Simulation summary

crystal & symmetry & system & theory & remark & result \\
\hline
monoclinic Ta$_{3}$W$_{6}$Mo & P2$_{1}$/m & - & r²SCAN & - & magnetic moment 0.00 Bohr magnetons per atom \\
A15 Mo$_{3}$Ga (100) surface & Pm-3n & - & RPBE & - & adsorption energy of atomic oxygen at the GGA-RPBE level -1.35 eV; adsorption energy of atomic carbon at the GGA-RPBE level 1.51 eV; carbon adsorption energy minus oxygen adsorption energy calculated with the RPBE functional 2.85 eV \\
orthorhombic CaIrSn & Pnma & - & r²SCAN & - & average volume per atom 21.7 A^3/atom \\
orthorhombic MgTa$_{2}$N$_{4}$ & Cmcm & H in an interstitial position & r²SCAN & may include the filling of a band & binding energy E$_{b}$ of one inserted H atom -0.08 eV \\